Formula  System  Theory  Remark  Result
amorphous SiO2 with a free OH density of 1.4 nm⁻²  etch step (*O)3Si(OH) + HF(g) + H2O(g) → (*O)2SiF(OH) + *OH + H2O(g) (HF breaking the Si-O back bond, with H2O as the proton's relay), at the Si that starts bonded to O at 1.62, O at 1.63, O at 1.65 and O at 1.66 Å, whose 1.66 Å bond breaks, 1.45 nm² cell  transition-state theory on RPBE//r²SCAN+rVV10  r2SCAN+rVV10 missed its lab check on barriers; a lower adsorbed state, with the proton already passed, may exist; one patch of a glass that a learned potential made; one site of one small amorphous model; the surface is metastable, as it has a lower form  log10(k/s⁻¹) for barrier crossing from the adsorbed state at 25 °C -4.1; log10(k/s⁻¹) for barrier crossing from the adsorbed state at 250 °C 2.7; log10(k/s⁻¹) for barrier crossing from the adsorbed state at 600 °C 6.3
slab of Si(100)-(2×1) with one NH2 and one H bonded to every dimer, NH2 lining one side of the row and H the other  etch step (*Si)2(*SiH)Si(NH2) + H2O(g) + H2O(g) → (*Si)2(*SiH)Si(OH) + H2O(g) + NH3(g) (H2O replacing NH2, with a second H2O as the proton's relay), 1.18 nm² cell  transition-state theory on HSE06-D3(BJ)//r²SCAN+rVV10 with a ωB97M-V cluster correction  r2SCAN+rVV10 missed its lab check on barriers  log10(k/s⁻¹) for barrier crossing from the adsorbed state at 25 °C -6.0; log10(k/s⁻¹) for barrier crossing from the adsorbed state at 250 °C 0.9; log10(k/s⁻¹) for barrier crossing from the adsorbed state at 600 °C 4.5
clean Si0.5Ge0.5(001)-(2×1)  reaction Si2H6(g) → Si2H5* + H* (dissociative adsorption) at the two atoms of one dimer (bare Si and bare Si), 2.46 nm² cell  transition-state theory on r²SCAN+rVV10  this method missed its lab check on barriers; one random arrangement of the alloy  log10(k/s⁻¹) from the adsorbed state at 800 °C 10.7; log10(k/s⁻¹) from the adsorbed state at 1000 °C 10.9